Crystal & System & Theory & Remark & Result \\
\hline
methyl-terminated amorphous SiO$_2$ with residual OH (2.8 Si-CH$_3$ and 1.4 OH per nm²), a model of SiOCH & reaction O-[C3H9Si]* + Ru(EtCp)(NC4H4) → O-Ru(NC4H4)* + [C3H9Si]EtCp (Ru(EtCp)(NC4H4) = (ethylcyclopentadienyl)(pyrrolyl)ruthenium) at a full inhibitor layer of (dimethylamino)trimethylsilane (bound by SiMe3(NMe2) + H* → SiC3H9* + C2H7N; 0.7 per nm²), 1.45 nm² surface unit cell, gas-phase pressure of 10 Pa & transition-state theory on r2SCAN+rVV10 & not checked against measurements; a higher saddle may lie on the way; from a constrained structure, not a true saddle; one patch of a glass that a learned potential made; the slab may have a lower form; with estimated vibrations & log10 of the net rate per site in s⁻¹, ignoring competing reactions (150 °C) -48.7; log10 of the net rate per site in s⁻¹, ignoring competing reactions (250 °C) -39.8; log10 of the net rate per site in s⁻¹, ignoring competing reactions (350 °C) -33.8 \\
clean W(110) surface & reaction Si(nPr)(OMe)3 → C6H15O3Si* + H* (by C-H scission; Si(nPr)(OMe)3 = trimethoxy(propyl)silane), 1.13 nm² surface unit cell, gas-phase pressure of 10 Pa & transition-state theory on r2SCAN+rVV10 & this method missed its lab check on sticking probabilities; other bonds change too; the adsorbed molecule has a nearly broken bond; with estimated vibrations & log10 of the net rate per site in s⁻¹, ignoring competing reactions (150 °C) 4.3; log10 of the net rate per site in s⁻¹, ignoring competing reactions (250 °C) 4.3; log10 of the net rate per site in s⁻¹, ignoring competing reactions (350 °C) 4.2; log10 of the net rate per site in s⁻¹, ignoring competing reactions (450 °C) 4.2 \\
bare Ru(0001) & reaction Ru(tmm)(CO)3 → Ru(tmm)(CO)2* + CO* (Ru(tmm)(CO)3 = tricarbonyl(trimethylenemethane)ruthenium) at a full inhibitor layer of benzenethiol (bound by PhSH → C6H5* + S* + ½ H2; 1.9 per nm²), 1.57 nm² cell, gas at 10 Pa & transition-state theory on rev-vdW-DF2//r2SCAN+rVV10 & not checked against measurements; from a constrained structure, not a true saddle; the inhibitors move aside, over an unknown barrier; the top may be a constrained point on the way into the layer; with estimated vibrations & log10 of the net rate per site in s⁻¹, ignoring competing reactions (150 °C) -10.0; log10 of the net rate per site in s⁻¹, ignoring competing reactions (250 °C) -8.2; log10 of the net rate per site in s⁻¹, ignoring competing reactions (350 °C) -7.0 \\
amorphous Al2O3 with 7.2 OH per nm² & reaction O-H* + MoO2Cl2 → O-MoO2Cl* + HCl at a full inhibitor layer of tris(dimethylamino)(methyl)silane (bound by SiMe(NMe2)3 + H* → SiC5H15N2* + C2H7N; 1.8 per nm²), less one molecule per cell,, 1.11 nm² cell, gas at 10 Pa & transition-state theory on rev-vdW-DF2//r2SCAN+rVV10 & not checked against measurements; one patch of a glass that a learned potential made; other bonds change too; the slab has a lower form; with estimated vibrations & log10 of the net rate per site in s⁻¹, ignoring competing reactions (250 °C) 4.2; log10 of the net rate per site in s⁻¹, ignoring competing reactions (400 °C) 4.1; log10 of the net rate per site in s⁻¹, ignoring competing reactions (550 °C) 3.9 \\
amorphous Si$_3$N$_4$, surface groups: 4.3 NH$_2$/nm² + 4.3 NH/nm² & reaction [C5HF6O2]* + Mo(CO)6 → [C5HF6O2]Mo(CO)5* + CO at a full inhibitor layer of hexafluoroacetylacetone (enol) (bound by Hhfac + NH2* → C5HO2F6* + NH3; 1.7 per nm²), 1.16 nm² surface unit cell, gas-phase pressure of 10 Pa & transition-state theory on rev-vdW-DF2//r2SCAN+rVV10 & not checked against measurements; its edge-sharing tetrahedra may be unusually reactive; one patch of a glass that a learned potential made; the slab has a lower form; with estimated vibrations & log10 of the net rate per site in s⁻¹, ignoring competing reactions (150 °C) -16.9; log10 of the net rate per site in s⁻¹, ignoring competing reactions (250 °C) -13.8; log10 of the net rate per site in s⁻¹, ignoring competing reactions (350 °C) -11.6 \\
amorphous HfO$_2$ with 6.7 OH/nm² & reaction triazole → C2H2N3* + H* (by N-H scission; triazole = 1,2,4-triazole), 1.19 nm² surface unit cell, gas-phase pressure of 10 Pa & transition-state theory on optB88-vdW//r2SCAN+rVV10 & r2SCAN+rVV10 missed its lab check on sticking probabilities; one patch of a glass that a learned potential made; the product can fall back, so it assumes a further step that takes 1 s; with estimated vibrations & log10 of the net rate per site in s⁻¹, ignoring competing reactions (150 °C) -3.8; log10 of the net rate per site in s⁻¹, ignoring competing reactions (250 °C) -3.3; log10 of the net rate per site in s⁻¹, ignoring competing reactions (350 °C) -4.5; log10 of the net rate per site in s⁻¹, ignoring competing reactions (450 °C) -5.7 \\